Computed values

Task: estimate the r2SCAN with half a core hole result for an O atom (neighbours Ga at 1.83 Å (which has 4 O), Zn at 1.90 Å (3 O), In at 2.10 Å (5 O); 2.88 Å from the defect) at an O vacancy (charge +2; the missing O was bonded to 2 Ga and 1 Zn; nearest metals Ga at 2.5 Å, Ga at 2.9 Å, Zn at 3.0 Å, Ga at 3.6 Å and In at 3.8 Å) in amorphous InGaZnO4 of low density (4.75 g/cm³) (remark: such values missed their lab check; a learned potential made the glass).
Answer: O K-edge XANES onset shift (same atom, with defect minus without) 0.66 eV and O K-edge XANES centroid shift (same atom, with defect minus without) 0.00 eV

Task: estimate the r2SCAN with half a core hole result for an O atom (of a hydroxyl; neighbours Ga at 1.91 Å (which has 5 O), In at 2.22 Å (5 O), Ga at 2.30 Å (5 O); H at 1.022 Å; 1.02 Å from the defect) at interstitial H (charge +1; as a hydroxyl; nearest metals Ga at 2.3 Å, In at 2.5 Å, In at 2.5 Å, Ga at 2.6 Å and Ga at 2.8 Å) in amorphous phase of In-Ga-Zn-O with 1:4:1 cation stoichiometry (remark: such values missed their lab check; a learned potential made the glass).
Answer: O K-edge XANES onset shift (same atom, with defect minus without) 1.46 eV and O K-edge XANES centroid shift (same atom, with defect minus without) 1.16 eV